Simulation summary

| compound | space group | case | method | remark | result |
|---|---|---|---|---|---|
| reaction Ir(hfac)(CO)* → Ir(hfac)* + CO* on Ir(111) | - | hfac: hexafluoroacetylacetonate | harmonic transition-state theory on optB88-vdW//rev-vdW-DF2 | the same calculation in rev-vdW-DF2 missed its lab check on barriers | lg(k_fwd/s⁻¹) at 200 °C 8.5; lg(k_fwd/s⁻¹) at 300 °C 9.4; lg(k_fwd/s⁻¹) at 400 °C 10.0; log10 of the backward rate constant in site⁻¹ s⁻¹ at 300 °C and unit coverages 7.8 |
| 4H-SiC:B (P63mc, [B] = 1.3×10²¹ cm⁻³, 2.78% of Si sites) | - | neutral impurity under periodic boundary conditions, hexagonal-layer site surrounded by 4 C, site-symmetry group 3m, cell held at the undoped r2SCAN lattice, without spin-orbit coupling | r²SCAN | the same calculation in HSE06 missed its lab check; another form is close in energy, and other methods may prefer it | hole optical mass from rigid-band filling of the pure host to the same carrier concentration 1.07 m₀; ħω_p (unscreened, undoped host in the RBA, equal hole density) 1.32 eV |
| MoBr3 | P63/mcm | - | RPBE//rev-vdW-DF2 | not checked against measurements; has imaginary modes; open d shells are described poorly without a U | enthalpy of formation at 298 K from solid Mo and Br2 gas at 1 bar (harmonic approximation) -0.552 eV per atom |
| a-InGaZnO4 | - | Zn atom (bonded to 4 O; 3.13 Å from the defect) at an O vacancy (charge 0; the missing O was bonded to 3 In and 1 Zn; nearest metals In at 1.5 Å, In at 2.0 Å, In at 2.4 Å, Zn at 2.5 Å and Zn at 3.1 Å) | LAK on r²SCAN geometries | such values missed their lab check; a learned potential made the glass | zinc-67 quadrupolar coupling C_Q -16.7 MHz |
| metathesis reaction CuCl + AlH(CH3)2 → CuH + Al(CH3)2Cl in the gas phase | - | - | r²SCAN-D4//ωB97X-D3(BJ) | not checked against measurements | H(products) − H(reactants) at 298 K -64.9 kJ/mol |
| monoclinic HfO2 | P21/c | interstitial Ta, charge +2, spin 1/2, about C1 symmetry, nucleus: O with 1 Ta at 2.10 Å and 3 Hf at 2.13 to 2.21 Å, 2.1 Å from the atom with the most spin | r²SCAN on HSE06 geometries | in a test radical the isotropic part was over 25% off the all-electron value | isotropic hyperfine interaction with the oxygen-17 nucleus -4.73 MHz; anisotropic ¹⁷O hyperfine coupling constant b (A∥ = a + 2b) -5.38 MHz |
| gas-phase reaction GeH2Cl2 → GeHCl2 + H | - | - | a collision-limit estimate on PBE0-D3(BJ) | not checked against measurements | maximum possible log10 k∞ at 200 °C, k∞ in s⁻¹ -18.5; maximum possible log10 k∞ at 300 °C, k∞ in s⁻¹ -12.3; maximum possible log10 k∞ at 400 °C, k∞ in s⁻¹ -7.9 |
| α-cristobalite SiO2(101) with 4.9 Q3 silanols (single Si-OH) per nm² | - | reaction Hf-O-H* + LaCp3 → Hf-O-La(C5H5)2* + CpH (next cycle's ligand exchange; following O-H* + HfCl4 → O-HfCl3* + HCl and then O-HfCl3* + H2O → O-HfCl2(OH)* + HCl and then O-HfCl2(OH)* + H2O → O-HfCl(OH)2* + HCl and then O-HfCl(OH)2* + H2O → O-Hf(OH)3* + HCl; the grafted Hf is bonded to one O and one OH of the surface), in-plane supercell area 1.63 nm² | ωB97M-V//r²SCAN+rVV10 | not checked against measurements | reactant adsorption energy (negative if bound) -1.61 eV; E(separated products) − E(separated reactants) -0.25 eV; E_rxn at the most stable site found (separated products vs. separated reactants) -0.67 eV; pre-desorption reaction energy, from separated reactants to adsorbed products -1.38 eV; energy needed to release the adsorbed product into the gas phase 1.13 eV |
| gaseous MoO2I | - | name: iododioxomolybdenum | binary-encounter-Bethe (BEB) theory on Hartree-Fock orbitals with an ωB97M-V threshold | not checked against measurements; Hartree-Fock's electronic state may differ from DFT's | Maxwell-averaged electron ionisation rate coefficient ⟨σv⟩ at Te = 2 eV 3.2e-16 m³/s; Maxwell-averaged electron ionisation rate coefficient ⟨σv⟩ at Te = 3 eV 2.6e-15 m³/s; Maxwell-averaged electron ionisation rate coefficient ⟨σv⟩ at Te = 5 eV 1.6e-14 m³/s; Maxwell-averaged electron ionisation rate coefficient ⟨σv⟩ at Te = 10 eV 8e-14 m³/s |
| BO on Al-terminated RuAl(100) | - | - | rev-vdW-DF2 | - | net Bader charge of the adsorbate -0.93 e; change in work function due to adsorption of one adsorbate per 1.07 nm² 0.33 eV; harmonic ν_max of the adsorbate 1443 cm-1 |
| the gas-phase dissociation Zn(NMe2)⁺ → Zn⁺ + NMe2 | - | - | ωB97M-V//ωB97X-D3(BJ) | not checked against measurements | dissociation energy at 0 K 2.49 eV |
| interstitial H near the interface of amorphous HfO2 on amorphous InGaZnO4 | - | 0.3 Å into the amorphous HfO2 from interface 1, bonded to 1 O at charge +1, bonded to 1 In + 1 Zn at charge -1, Fermi level at the VBM of amorphous InGaZnO4, against H2 molecules | HSE | one site in one model; its depth differs with its charge; not checked against measurements | formation energy, charge state -1 3.87 eV |
| the gas-phase dissociative electron attachment e⁻ + SiMe3(O2CH) → SiMe2(O2CH)⁻ (rearranged) + CH3 | - | - | PBE0-D3(BJ)//ωB97X-D3(BJ) | not checked against measurements | thermochemical onset at 0 K 2.45 eV |
| adsorbed MoOF3 on Mo(110) | - | - | optB88-vdW//rev-vdW-DF2 | the same calculation in rev-vdW-DF2 missed its lab check on binding energies | harmonic-oscillator adsorption free energy at 10 Pa, 200 °C -2.74 eV; harmonic-oscillator adsorption free energy at 10 Pa, 300 °C -2.43 eV; harmonic-oscillator adsorption free energy at 10 Pa, 400 °C -2.13 eV |
| W(110) (clean surface) | - | reaction Hf(NMe2)4 → C8H23HfN4* + H* (by C-H scission; Hf(NMe2)4 = tetrakis(dimethylamido)hafnium) at a full inhibitor layer of trichloro(propyl)silane (bound by Si(nPr)Cl3 → SiC3H7* + 3 Cl*; 1.3 per nm²), less one molecule per cell,, in-plane cell area 1.48 nm² | r²SCAN+rVV10 | the inhibitors move aside, over an unknown barrier | dTS(C–H), reacting atoms 1.48 Å; dTS(H–W), reacting atoms 1.81 Å; dTS(C–W), reacting atoms 2.44 Å |
| tetragonal zirconium trialuminide | - | D0_23 structure | r²SCAN with spin–orbit coupling | not checked against measurements | G/A (ballistic) across (001) 0.291 ×10¹⁵ S/m²; G/A (ballistic) across (100) 0.432 ×10¹⁵ S/m²; G/A (ballistic) across (110) 0.429 ×10¹⁵ S/m²; G/A (ballistic) across (101) 0.429 ×10¹⁵ S/m²; G/A (ballistic) across (111) 0.426 ×10¹⁵ S/m²; ballistic conductance per area, mean over all planes 0.389 ×10¹⁵ S/m² |
| Al(CH3CH(CH3)O)(CH3)/Al3Ti(110) (Al-terminated) | - | - | optB88-vdW//rev-vdW-DF2 | the same calculation in rev-vdW-DF2 missed its lab check | reaction energy to form it from solid aluminum and gaseous CH4, H2O and H2 -0.04 eV |
| a-Si2N2O surface with 1.7 NH2 nm⁻², 3.4 OH nm⁻² and 3.4 NH nm⁻² | - | reaction O-H* + Hf(NMe2)4 → O-Hf(NMe2)3* + HNMe2 (with further changes of bonds; Hf(NMe2)4 = tetrakis(dimethylamido)hafnium), A = 1.18 nm², P = 10 Pa | transition-state theory on rev-vdW-DF2//r²SCAN+rVV10 | this method missed its lab check on sticking probabilities; crowded by its periodic images; its edge-sharing tetrahedra may be unusually reactive; one patch of a glass that a learned potential made; other bonds change too; the adsorbed molecule has a nearly broken bond; the slab has a lower form; with estimated vibrations | log10 of the net rate per site in s⁻¹ at 150 °C, for this reaction in the absence of competing ones 1.7; log10 of the net rate per site in s⁻¹ at 250 °C, for this reaction in the absence of competing ones -0.4; log10 of the net rate per site in s⁻¹ at 350 °C, for this reaction in the absence of competing ones -1.8; log10 of the net rate per site in s⁻¹ at 450 °C, for this reaction in the absence of competing ones -2.8 |
| GaAs | F-43m | Fe on Ga's site at the Ga core of the 30° Shockley partial, Burgers vector 1/6⟨112⟩, line along ⟨110⟩, glide plane (111), core structure: glide set, with its core atoms paired along the line, one defect per 16.0 Å of line | r²SCAN | this method missed its lab check in Si | binding energy to the dislocation in charge state 0 (positive = attractive) 0.17 eV |
| Si substituting for Mo at the metastable form of the coincidence interface of tetragonal MoSi2(110) with O-terminated α-quartz SiO2(0001) | - | 9:7 surface-cell coincidence at 19° rotation, SiO2 strained by 4.4% and 4%, one antisite atom per 1.59 nm² | r²SCAN | this method missed its lab check; an idealized interface, with no sites tried inside the SiO2; the partner has distorted; the clean interface may be only metastable; the host has moments that may be an artifact; the conductor would break within itself first; the fracture surfaces are metastable; the bare oxygen-rich face may have a lower form | Rice–Wang ΔW_sep per antisite atom, antisite on the MoSi2 fracture surface (negative = embrittling) -0.27 eV; work-of-separation change per unit area with the antisite atom on the MoSi2 fracture surface -0.03 J m-2 |
| aqueous-phase water attack on the phosphosilicate glass (PSG) model cluster Si(OH)3-OPO(OH)2 with rupture of the Si–O bond | - | 3 additional explicit water molecules, pure water, associative mechanism | ωB97M-V/SMD//B3LYP-D4 | this method missed its lab check | electronic energy of the product complex relative to the isolated reactants -75.6 kJ/mol |
| AlB2-type zirconium diboride | - | r2SCAN lattice parameters and atomic positions | r²SCAN with spin–orbit coupling + Boltzmann transport with a constant mean free path | the same calculation in r2SCAN missed its lab check | apparent Hall density at T = 295 K based on the magnitude of the average RH 0.367 ×10²² cm⁻³; Hall mobility per nanometre of carrier mean free path (T = 295 K) 7.38 cm² V⁻¹ s⁻¹ |
| Ca:Hf0.5Zr0.5O2 in the antipolar Pbca phase, 3.12 cation% Ca, with compensating V_O on 1.56% of O sites | - | epitaxially strained to the (001) plane of the polar phase at -2% biaxial strain, in its own lowest-energy orientation, single Zr16Hf15CaO63 SQS | DFT-LDA | not checked against measurements | short lattice constant of the pseudocubic cell 4.901 Å; intermediate pseudocubic lattice constant 5.095 Å; length of the longest pseudocubic cell edge 5.209 Å |
| SiH3OC(CH3)(CHC(CH3)(O))* → SiH2OC(CH3)(CHC(CH3)(O))* + H* on the Si-terminated PtSi(011) surface (b < a < c) | - | - | rev-vdW-DF2 | - | Si-H bond length in the transition state (breaking bond) 1.78 Å; magnitude of the imaginary vibrational wavenumber at the saddle point, slab kept rigid 167 cm-1; q_Bader(ads) at the TS -1.56 e; ZPE correction to the forward barrier -0.03 eV |
| Al(EtCp) adsorbed on Al/Ir-terminated IrAl(110) | - | - | detailed balance with unit sticking on rev-vdW-DF2 | this method missed its lab check on binding energies | log10 of the desorption rate constant in s⁻¹ at 200 °C -18.9; log10 of the desorption rate constant in s⁻¹ at 300 °C -12.5; log10 of the desorption rate constant in s⁻¹ at 400 °C -8.0 |
| Ni3B (trinickel boride) | No. 62 | at the r2SCAN equilibrium geometry, lattice constants ordered c < a < b | HSE | - | ρλ along the a axis at constant λ 15.4 ×10⁻¹⁶ Ω m²; product of bulk resistivity and electron mean free path for current along b, with constant mean free path 8.66 ×10⁻¹⁶ Ω m²; resistivity–mean free path product for transport along c, constant-λ approximation 9.54 ×10⁻¹⁶ Ω m²; ρ0λ from the directionally averaged conductivity in the constant-mean-free-path approximation 10.5 ×10⁻¹⁶ Ω m² |
| neutral loss of CO on electron ionization of gaseous Ru(CO)3(OH2) (products: Ru(CO)2(OH2)⁺ + CO + 2 e⁻) | - | - | ωB97M-V//ωB97X-D3(BJ) | not checked against measurements; far from the other functionals | thermochemical onset at 0 K 8.03 eV |
| ordered Hf0.5Zr0.5O2 | No. 7 | Zr vacancy paired with W incorporated on the Hf sublattice, ordered alloy, lowest-energy configuration for each charge state | r²SCAN | not checked against measurements | lowest of the three principal elastic dipole components, charge -2, Fermi level pinned to the VBM (positive = lattice dilation) 3.3 eV; middle principal elastic dipole moment at charge -2, Fermi level at VBM (sign convention: positive expands the crystal) 7.7 eV; largest principal elastic dipole component, q = -2, Fermi level referenced to and set at the VBM (positive sign for lattice dilation) 11.0 eV |
| Ru(0001) (clean surface) | - | H2 adsorbed on a full inhibitor layer of (dimethylamino)trimethylsilane (bound by SiMe3(NMe2) → SiC5H14N* + ½ H2; 1.9 per nm²), in-plane cell area 1.57 nm² | r²SCAN+rVV10 | this method missed its lab check on layers' densities and losses; includes a rearrangement of the surface; the adsorbed molecule has a nearly broken bond | adsorption energy of the intact molecule, negative when bound -0.32 eV |
| H-covered Si(001)-2×1, strained by −1.5% in its plane | - | reaction Si2H6(g) + H* → SiH3* + SiH4(g) (exchange with a surface group; the molecule's Si atom gives one of its own H atoms to the leaving group, and takes the surface's) at a surface Si atom, 2.29 nm² cell | ωB97M-V//r²SCAN+rVV10 | not checked against measurements | reactant adsorption energy (negative if bound) -0.47 eV; E(separated products) − E(separated reactants) -0.33 eV; pre-desorption reaction energy, from separated reactants to adsorbed products -0.53 eV; energy needed to release the adsorbed product into the gas phase 0.21 eV |
| dissociative electron ionisation of isolated Zn(CF3) (products: Zn⁺, CF3, 2 e⁻) | - | - | CCSD(T)//ωB97X-D3(BJ) | not checked against measurements | thermochemical onset at 0 K 10.14 eV |
| zinc-blende Si0.5Ge0.5 | - | Si vacancy, an ordered alloy, charge -2, spin 1, about C3v symmetry, nucleus: Si with 4 Ge at 2.40 Å, 6.2 Å from the atom with the most spin, mean of 3 alike | DD-PBE0 on HSE06 geometries | the ground state is unsure | site spin magnetisation (Voronoi-cell integration) 0.012 electrons |